Simulation summary

crystal & case & theory & remark & result \\
\hline
clean 2×1-reconstructed Si(001) surface & band of the rock of SiH3 bonded to Si (2 modes per cell) at the reacting site after the step Si2H6(g) → Si2H5* + H* (at neighbouring atoms of two dimers in one row (bare Si and bare Ge)), cell area 2.4 nm² & r2SCAN+rVV10 & not checked against measurements; this method's intensities are noisy on Si and Ge, and weak ones by twofold or more; the product may have lower forms & IR intensity per cell with the field normal to the surface 10 km/mol \\
a-SiO2 terminated by OH at an areal density of 4.1 nm⁻² & band of the O-H stretch of weakly hydrogen-bonded OH bonded to Si (one mode per cell), cell area 1.5 nm² & DFT (PBEsol) & not checked against measurements; one small patch, and a learned potential made the glass; rough, from few k-points & IR intensity per cell summed over both in-plane directions 280 km/mol \\